{"compound": "PtPN", "space_group": "P2_13", "method": "MS-PBEl", "PtN2–PtP2 mixing energy (Pa-3 endmembers as reference) [meV/atom]": -127.6}